HISS predicts that H_i in the interfacial region of GeO2 on Ge(001) (0.3 Å into the amorphous GeO2 from interface 1, bonded to 1 O at charge +1, bonded to 1 Ge at charge -1) (remark: one site in one model; includes a wider rearrangement of the stack; the same calculation in HSE06 missed its lab check) has a thermodynamic charge-state transition energy (+1/-1) from the top of the germanium valence band of 0.76 eV.
HISS predicts that an O vacancy near the interface of Al2O3 on Ge(001) (6.0 Å into the amorphous Al2O3 from interface 1, the upper (001) face of Ge against Al2O3, at a site bonded to 3 Al) (remark: one site in one model; one charge is only metastable; includes a wider rearrangement of the stack; not converged with the cell's size; a lower structure may be missing; the same calculation in HSE06 missed its lab check) has a thermodynamic charge-state transition energy (+2/+1) from the top of the germanium valence band of 4.03 eV and a thermodynamic charge-state transition energy (+2/0) from the top of the germanium valence band of 2.82 eV.
HISS gives Ge_3≡Ge• plus OH near the Ge(001) interface with HfO2 (0.6 Å into the Ge from interface 2, the lower (001) face of Ge against HfO2) (remark: one site in one model; a metastable level in HSE06; a lower structure may be missing; the passivant also bonds to other atoms; the passivant doesn't stay bonded at the defect; the defect moves or rebonds away from this site; the same calculation in HSE06 missed its lab check) a thermodynamic charge-state transition energy (-1/-2) from the top of the germanium valence band of 0.66 eV.
TASK predicts that oxygen vacancy near the interface of germanium (001) with SiO2 (2.8 Å into the amorphous SiO2 from interface 2, at a site bonded to 2 Si) (remark: one site in one model; one charge is only metastable; not converged with the cell's size; the same calculation in HSE06 missed its lab check) has a thermodynamic charge-state transition energy (+2/+1) from the top of the germanium valence band of -0.51 eV and a thermodynamic charge-state transition energy (+2/0) from the top of the germanium valence band of -1.21 eV.